Calculated properties

## a free-standing (010) film of 6 cation layers cut from monoclinic (P21/c) Hf0.5Zr0.5O2, Hf and Zr in alternate planes, with 2 × (O replaced by 2 F) on each face per 27 Å² cell
one-shot HSE06 on r2SCAN+rVV10 orbitals and geometries results
remark: not checked against measurements
change in ionisation energy from the bare film (from the bulk band edge, mean of both faces): 0.47 eV

## slab model of the orthorhombic Pca21 ZrO2 (101) surface (free-standing, 8 cation layers), top and bottom surfaces each with 4 adsorbed H2O per 37 Å² cell, polar direction c
r2SCAN+rVV10 results
remark: not checked against measurements; the bare film is only metastable; it may have no barrier to the lower form; some molecules are loosely bound and turn easily; sensitive to the arrangement of H; only metastable
change in ionisation energy from the bare film (from the bulk band edge, mean of both faces): -0.72 eV